First-principles data

aqueous-phase [Bi(C3H4N2)2(H2O)6]3+, dodecahedral, singlet, ligand bound by 2 ring N, protonated at ring N ×2; ligand, in any protonation state: imidazole by B3LYP-D4/C-PCM with 12 explicit outer waters => mean bond length from Bi to the ligand's ring N 2.402 Å, mean bond length from Bi to water 2.662 Å, number of hydrogen bonds donated to the outer waters 12, number of hydrogen bonds accepted from the outer waters 4